First-principles data

AlN2Sc(11-20) surface [P3m1, trigonal], thickness t = 10.0 Å by r2SCAN+rVV10 (remark: doubtful: it includes the strain energy of another functional's geometry) -> surface energy σ 1.71 J m-2
CN2Nb2Ta(0 1 0) surface [Immm, orthorhombic], thickness t = 4.4 Å by DFT-LDA -> surface energy σ 1.64 J m-2
Bi2In2Ni3(0 0 1) surface [C2/m, monoclinic], thickness t = 15.6 Å by DFT (PBE) -> surface energy σ 0.68 J m-2
beta-silicon nitride(0001) surface, thickness t = 7.3 Å by rVV10 (remark: doubtful: it includes the strain energy of another functional's geometry) -> surface energy σ 2.92 J m-2 [experimental value: Si3N4 (phase not stated): mean surface energy = 1.8 J/m² (clean powder surface)]
Ir3Rh(1 0 0) surface [I4/mmm, tetragonal], thickness t = 5.7 Å by DFT (PBEsol) -> surface energy σ 3.19 J m-2
PbPdRuZn(1 1 0) surface [P4mm, tetragonal], thickness t = 4.6 Å by rev-vdW-DF2 (remark: doubtful: it includes the strain energy of another functional's geometry) -> surface energy σ 0.70 J m-2
HfSi6Ta2(0 0 1) surface [C222, orthorhombic], thickness t = 13.3 Å by SevenNet-0 (machine-learned potential) -> surface energy σ 1.56 J m-2
cadmium antimonide (CdSb) [Pbca, orthorhombic], (0 1 0) facet, thickness t = 8.4 Å by DFT (PBE) -> surface energy σ 0.29 J m-2
Al2CS(11-20) surface [R3m, rhombohedral], thickness t = 3.5 Å by PET-OMAD-S (machine-learned potential) -> surface energy σ 0.79 J m-2
AlGaN2(11-20) surface [P3m1, trigonal], thickness t = 9.5 Å by DFT (PBE) -> surface energy σ 1.92 J m-2
Al3As2Ga2Sb3(0 1 0) surface [Cm, monoclinic], thickness t = 4.3 Å by DFT (PBE) -> surface energy σ 0.43 J m-2
CdHgSTe(11-20) surface [R3m, rhombohedral], thickness t = 8.9 Å by r2SCAN meta-GGA -> surface energy σ 0.16 J m-2
InO4ScZn(11-20) surface [R3m, rhombohedral], thickness t = 8.5 Å by DFT (PBE) (remark: doubtful: it includes the strain energy of another functional's geometry) -> surface energy σ 1.15 J m-2
CdLiO2(11-20) surface [R-3m, rhombohedral], thickness t = 9.6 Å by vdW-DF-C09 (remark: doubtful: it includes the strain energy of another functional's geometry) -> surface energy σ 1.35 J m-2
CGeSi2(11-20) surface [P3m1, trigonal], thickness t = 6.9 Å by PET-OMAD-S (machine-learned potential) -> surface energy σ 0.55 J m-2
thallium chloride (TlCl) [Fm-3m, cubic], (0 0 1) facet, thickness t = 13.1 Å by DFT (PBEsol) (remark: doubtful: it includes the strain energy of another functional's geometry) -> surface energy σ 0.08 J m-2
rock-salt hafnium carbide(1 1 0) surface [Fm-3m, cubic], thickness t = 9.8 Å by r2SCAN meta-GGA (remark: doubtful: it includes the strain energy of another functional's geometry) -> surface energy σ 3.92 J m-2 [experimental value: HfC (phase not stated): mean surface energy = 2.13 J/m² (1723 K, multiphase equilibrium)]
In2AlAs3 [P3m1], (11-20) surface, 8.4 Å film by DFT (PBEsol) -> surface energy σ 0.57 J m-2
AgAl [R-3m], (11-20) surface, 7.3 Å film by PBE+D3(BJ) (remark: doubtful: it includes the strain energy of another functional's geometry) -> surface energy σ 1.34 J m-2
CdHgZn3S5 [R3m], (11-20) surface, 7.8 Å film by DFT (PBEsol) -> surface energy σ 0.34 J m-2
CoCu2(1 1 0) surface [C2/m, monoclinic], thickness t = 7.1 Å by r2SCAN meta-GGA (remark: doubtful: it includes the strain energy of another functional's geometry) -> surface energy σ 2.06 J m-2
CoNiAl2 [Pmma], (100) surface, 8.1 Å film by r2SCAN meta-GGA (remark: doubtful: it includes the strain energy of another functional's geometry) -> surface energy σ 1.96 J m-2
keatite (silica) [P43212, tetragonal], (0 0 1) facet, thickness t = 4.6 Å by PW91 (remark: doubtful: it includes the strain energy of another functional's geometry) -> surface energy σ 1.33 J m-2 [experimental value: SiO2 (amorphous): mean surface energy = 0.27 J/m² (surface enthalpy)]
orthorhombic strontium zirconate(1 0 0) surface [Pnma, orthorhombic], thickness t = 8.7 Å by DFT (PBEsol) -> surface energy σ 1.26 J m-2
indium phosphide (InP), (1 1 0) facet, thickness t = 22.8 Å by DFT (PBEsol) -> surface energy σ 0.69 J m-2 [experimental value: surface energy = 0.86 J/m² ((110) face, fracture surface energy)]
NiAs-type iron telluride(10-10) surface, thickness t = 3.6 Å by DFT-LDA (remark: doubtful: it includes the strain energy of another functional's geometry) -> surface energy σ 1.00 J m-2
chalcopyrite silver gallium selenide(1 1 0) surface, thickness t = 6.3 Å by r2SCAN meta-GGA (remark: doubtful: it includes the strain energy of another functional's geometry) -> surface energy σ 0.35 J m-2
B1 aluminum nitride(1 1 0) surface, thickness t = 8.6 Å by PET-OMat-S (machine-learned potential) -> surface energy σ 3.09 J m-2
AlSiY(1 0 0) surface [Cmcm, orthorhombic], thickness t = 4.0 Å by DFT (PBEsol) -> surface energy σ 1.42 J m-2
hexagonal close-packed aluminum(0001) surface, thickness t = 7.0 Å by DFT (PBEsol) (remark: doubtful: it includes the strain energy of another functional's geometry) -> surface energy σ 0.87 J m-2 [experimental value: Al (Fm-3m): mean surface energy = 1.1 J/m² (300 K, approximate)]
CoGeNiSi(1 1 0) surface [Pmm2, orthorhombic], thickness t = 4.4 Å by DFT-LDA (remark: doubtful: it includes the strain energy of another functional's geometry) -> surface energy σ 1.42 J m-2
rhombohedral bismuth(11-20) surface, thickness t = 13.8 Å by PBE+D4 -> surface energy σ 0.63 J m-2 [experimental value: Bi (phase not stated): mean surface energy = 0.55 J/m² (523 K, approximate value)]